Simulation summary

At the r2SCAN+rVV10 level, AlN:Si with compensating cation vacancies, layered hexagonal with the layers fixed flat, cation-site fractions 6.25% Si and 2.08% vacant (epitaxial constraint: wurtzite-phase (0001), biaxial strain +2%, single quasirandom configuration, Al₄₄Si₃N₄₈) (remark: not checked against measurements) shows a ΔE vs. wurtzite film of 270.4 meV per formula unit.
At the DFT-PBEsol level, planar-constrained hexagonal h-AlN with 16.7% of the cations replaced by Ca and 16.7% by Ti (epitaxial constraint: wurtzite-phase (0001), biaxial strain +2%, single quasirandom configuration, Al₃₂Ca₈Ti₈N₄₈) (remark: not checked against measurements) shows a ΔE vs. wurtzite film of 172.5 meV per formula unit.
According to DFT (LDA), Al₀.₇₅Sc₀.₂₅N:Zr with compensating cation vacancies, layered hexagonal with the layers fixed flat, cation-site fractions 6.25% Zr and 2.08% vacant (epitaxial constraint: wurtzite-phase (0001), biaxial strain -1%, single quasirandom configuration, Al₃₂Sc₁₂Zr₃N₄₈) (remark: not checked against measurements) has a ΔE vs. wurtzite film of 212.1 meV per formula unit.